DFT results

We ran r²SCAN on the (0001) surface plane of hcp metallic lead (thickness t = 11.7 Å) and found that its electronic density of states near the Fermi level (within about 0.2 eV) is 0.501 states/eV per atom.